GFN1-xTB (tight binding) predicts that B6N5Sb (space group P-62m) has a lowest zone-centre optic mode frequency (negative when imaginary) of -225.7 cm-1.
MACE-MPA-0 (machine-learned potential) predicts that CuInPd (space group P3m1) has a lowest zone-centre optic mode frequency (negative when imaginary) of 71.78 cm-1.
PET-OMAD-S (machine-learned potential) predicts that ordered Ta0.6Nb0.4N (space group Amm2) has a lowest zone-centre optic mode frequency (negative when imaginary) of 87.12 cm-1.
Stillinger-Weber (force field) predicts that an atomically thin sheet of MoSSe has a lowest zone-centre optic mode frequency (negative when imaginary) of 124.8 cm-1.